compound; case; method; remark; transition level above valence band of amorphous ZrO2 (+2/+1) [eV]
oxygen vacancy near the a-ZrO₂/a-Al₂O₃ interface; interface 1, depth 3.0 Å into a-Al₂O₃, 3 aluminum neighbors; HISS; "one site in one model; a metastable level in HSE06; the glass itself may hold the carrier; not converged with the cell's size; a lower structure may be missing; the same calculation in HSE06 missed its lab check"; 5.46
an O vacancy near the interface of amorphous ZrO2 on amorphous SiO2; 0.3 Å into the amorphous ZrO2 from interface 1, at a site bonded to 1 Si + 1 Zr; r2SCAN; "one site in one model; a metastable level in HSE06; a lower structure may be missing; the same calculation in HSE06 missed its lab check"; 3.28